Simulation summary

crystal & space group & functional & result \\
\hline
Cu3(SeO3)2Cl2 & C2/m & r2SCAN+U+rVV10 & average net Bader charge per Cu atom 1.24 e; average net Bader charge per Se atom 2.07 e; average net Bader charge per Cl atom -0.62 e; average net Bader charge per O atom -1.10 e \\
Zr2TaRh & P4/mmm & DFT-r2SCAN & average net Bader charge per Zr atom 1.21 e; average net Bader charge per Ta atom -0.85 e; average net Bader charge per Rh atom -1.56 e \\